Calculated properties

DFT (PBE) run on Ir2RhSi in I4/mcm finished: volume = 13.9 Å³ per atom
the RPA on the volume (on PBEsol's orbitals) run on At6 Cs2 Te1 in Fm-3m, cubic finished: volume by the RPA = 47.00 Å³ per atom
r2SCAN meta-GGA run on wurtzite-derived BeCN2 finished: density = 3.32 g/cm³, cohesive energy = 5.72 eV/atom
r2SCAN meta-GGA run on Co1 Na2 S2 in P-4m2, tetragonal finished: theoretical least direct gap = 1.21 eV